[r²SCAN+rVV10] Ba2Pd2SbAs (space group P-6m2): rigidity modulus = 24.5 GPa, modulus of elasticity = 64.9 GPa, transverse contraction ratio = 0.33, ρ = 6.80 g/cm³, bulk modulus (K) = 59.2 GPa, universal anisotropy factor A_U = 0.49
[r²SCAN] KNb3O8 (space group Pmmn): m_h* along a = 3.1 mₑ, b-axis hole mass m_h,b = 8.6 mₑ
[HSE] InCrF6 (space group R-3): magnitude of the largest Cr magnetic moment within atomic spheres = 2.44 μB
[r²SCAN] Ti5AuAl2 (space group I4/mmm): Ti 3d orbital occupancy per atom = 2.9, Ti 3d-band center vs. E_F (occupied states) = -1.39 eV, Au 5d orbital occupancy per atom = 9.5, Au 5d-band center vs. E_F (occupied states) = -5.31 eV, Al 3p orbital occupancy per atom = 2.5, Al 3p-band center vs. E_F (occupied states) = -3.10 eV
[r²SCAN+rVV10] Li2Tl2GeTe4 (space group Fmm2): mean Bader effective charge Q_B of Li = 0.87 e, mean Bader effective charge Q_B of Tl = 0.47 e, mean Bader effective charge Q_B of Ge = 0.44 e, mean Bader effective charge Q_B of Te = -0.78 e
[r²SCAN] Ba2Mg15In2 (space group R-3m): 400–700 nm absorption cross section per volume of a sphere in water in the small-particle limit = 11 μm²/μm³, 700–1350 nm absorption cross section per volume of a sphere in water in the small-particle limit = 2.5 μm²/μm³
[r²SCAN] MnGaSe3 (space group Pnma): computed electronic band gap = 0.0 eV
[r²SCAN] Sc2Al3Ge2 (space group C2/m): formation energy = -0.5 eV atom⁻¹
[HSE] Sr4Fe4O11 (space group Cmmm): computed E_g (direct) = 1.87 eV
[r²SCAN+U] AcMn2SnO6 (space group P1): density of states effective mass for electrons = 7.5 mₑ, N_C (300 K) = 5.1e+20 per cm³, CB1–CB2 separation within the CBM spin channel = 1.40 eV, hole effective mass m_p* = 6.9 mₑ, hole DOS effective mass = 9.1 mₑ, valence band effective density of states N_v at room temperature = 6.9e+20 per cm³
[r²SCAN] SrCuPuS4 (space group P2_1/m): atomic volume = 21 Å^3/atom
[r²SCAN] Nb6Mo5Ir (space group Immm): 400–700 nm absorption cross section per volume of a sphere in water in the small-particle limit = 11 μm²/μm³, 700–1350 nm absorption cross section per volume of a sphere in water in the small-particle limit = 3.5 μm²/μm³
[r²SCAN] Ca3Cu2Si4O14 (space group C2/c): atomic volume = 12 Å^3/atom
[r²SCAN+rVV10] Tl2HfI4Cl2 (space group C2/m): mean Bader effective charge Q_B of Tl = 0.70 e, mean Bader effective charge Q_B of Hf = 2.23 e, mean Bader effective charge Q_B of I = -0.56 e, mean Bader effective charge Q_B of Cl = -0.69 e
[r²SCAN] Sc4CBi2 (space group I4/mmm): Sc 3d orbital occupancy per atom = 1.9, Sc 3d-band center vs. E_F (occupied states) = -2.51 eV, C 2p orbital occupancy per atom = 3.5, C 2p-band center vs. E_F (occupied states) = -3.24 eV, Bi 6s orbital occupancy per atom = 1.7, Bi 6s-band center vs. E_F (occupied states) = -11.76 eV
[r²SCAN+rVV10] AgGaSe2 (space group Pmn2_1): Ag 4d orbital occupancy per atom = 9.8, Ag 4d-band center vs. E_F (occupied states) = -3.93 eV, Ga 4s orbital occupancy per atom = 1.1, Ga 4s-band center vs. E_F (occupied states) = -8.31 eV, Ga 4p orbital occupancy per atom = 1.7, Se 4p orbital occupancy per atom = 4.6
[r²SCAN+rVV10 shifted to the HSE06 gap] EuHI (space group P4/nmm): refractive index for 589 nm light polarised normal to the c axis = 2.32, n (E ∥ c, λ = 589 nm) = 2.28
[r²SCAN] Sc5InSi2 (space group I4/mcm): Si 3p orbital occupancy per atom = 3.3, Si 3p-band center vs. E_F (occupied states) = -2.80 eV
[r²SCAN+rVV10] C12H8N2O4S2 (space group C2/c): atomic volume = 11 Å^3/atom
[r²SCAN] Mg3Au2In (space group Pmc2_1): width of the energy range where the principal components of Re ε differ in sign = 0.00 eV, ⟨ε_2^inter⟩ (800–2500 nm) = 61
[r²SCAN] Mg5InGa (space group P4/mmm): Ga 4p orbital occupancy per atom = 3.7, Ga 4p-band center vs. E_F (occupied states) = -2.25 eV
[r²SCAN] CaY4Ag5 (space group P4/mmm): nearest-neighbour Y–Ag distance = 3.08 Å, nearest-neighbour Ca–Ag distance = 3.25 Å
[r²SCAN] MgNiRhSn (space group F-43m): reflectance (λ = 450 nm) = 38 %, reflectance (λ = 550 nm) = 43 %, reflectance (λ = 633 nm) = 46 %, reflectance (λ = 650 nm) = 46 %
[r²SCAN + spin-orbit coupling] layered perovskite Rb2MnF4: magnetocrystalline anisotropy constant = 0.053 MJ/m³, magnetic anisotropy energy (MAE) = 0.041 meV per magnetic atom